First-principles data

Crystal; Space group; System; Functional; Remark; Average outward displacement of the defect's nearest neighbors [Å]; max. displacement of host atoms [Å]
Hf2ZrN2; No. 160; neutral Hf-site vacancy (site 2 of 2), 35-atom host supercell; DFT-r2SCAN; -; 0.105; 0.125
WMo2S3Se3; No. 156; neutral S-on-Mo antisite (next to 3 S and 3 Se), 36-atom host supercell; r²SCAN+D3(BJ); -; 0.093; 0.126
Mg2Sc2Cu; No. 139; neutral Mg-site vacancy, 25-atom host supercell; DFT-r2SCAN; -; -0.016; 0.104
Sc4In3AlN8; No. 25; neutral In-site vacancy (site 2 of 2), 32-atom host supercell; DFT-r2SCAN; -; 0.143; 0.167
Fe6CoGe; No. 123; neutral Ge-on-Co antisite, 32-atom host supercell; DFT-PBEsol; -; 0.036; 0.038
Ti6ZnAs2; No. 157; neutral Ti-on-Zn antisite, 54-atom host supercell; DFT-r2SCAN; -; 0.012; 0.045
La5Ru2Au; No. 69; neutral Au-site vacancy, 32-atom host supercell; DFT-r2SCAN; -; 0.060; 0.118
YSc2Pt9; No. 123; neutral Sc-site vacancy, 24-atom host supercell; DFT-r2SCAN; -; -0.050; 0.107
VMo2NbS8; Cm; neutral V-on-Mo antisite (site 1 of 2), 24-atom cell; rVV10; -; -0.040; 0.054
Ni2Al9; P21/c; neutral Al-on-Ni antisite, 44-atom cell; DFT-r2SCAN; -; 0.139; 0.459
Ba2AlTe4; No. 11; neutral Al-site vacancy, 28-atom host supercell; DFT-r2SCAN; -; 0.007; 0.344
SrAl; No. 63; neutral Al-on-Sr antisite, 32-atom host supercell; DFT-r2SCAN; -; -0.064; 1.361
Hf2V3Rh; R-3m; neutral V-on-Hf antisite, 24-atom cell; DFT-r2SCAN; -; -0.029; 0.045
TiAlTa2C4; P2/m; neutral Ta vacancy (site 2 of 2), 32-atom cell; DFT-r2SCAN; -; 0.075; 0.095
NpIr2Si2; No. 129; neutral Ir-on-Np antisite, 40-atom host supercell; DFT-PBEsol; not the ground state; -0.044; 0.195
Y6RuGa2; No. 157; neutral Ru-on-Y antisite (12-fold site), 27-atom host supercell; DFT-r2SCAN; -; -0.207; 0.595
Sn2GeSi5; No. 35; neutral Si-on-Ge antisite, 32-atom host supercell; DFT-r2SCAN; -; -0.035; 0.036
CuGa5Te8; No. 111; neutral Cu-on-Ga antisite (site 1 of 2), 28-atom host supercell; DFT-r2SCAN; -; -0.070; 0.082
BaPt4In6; P-6m2; neutral In-on-Pt antisite (8-fold site), 33-atom cell; DFT-r2SCAN; -; 0.120; 0.170
ZrAuGa2; No. 123; neutral Au-site vacancy, 32-atom host supercell; DFT-r2SCAN; -; -0.046; 0.066
Ba2ZrTiO6; P4mm; neutral Ba vacancy, 30-atom cell; DFT-r2SCAN; -; 0.076; 0.110
Ga6PAs3Sb2; No. 21; neutral Sb-site vacancy, 24-atom host supercell; DFT-r2SCAN; -; -0.195; 0.740
Ti4GeSi; No. 124; neutral Ti-site vacancy, 24-atom host supercell; DFT-r2SCAN; -; -0.121; 0.194
AgHgPS4; No. 7; neutral P-site vacancy, 28-atom host supercell; DFT-PBEsol; -; -0.505; 1.902